DFT results

Q: What does r2SCAN+rVV10 give for the v_{Sn}⁰ defect in alpha-tin monosulfide (#62) (Sn-rich conditions)?
A: The formation energy E_f is 1.82 eV.

Task: estimate the DFT-r2SCAN result for a neutral Mg vacancy in Mg2C (Fm-3m) (Mg-rich).
Answer: formation energy E_f 1.63 eV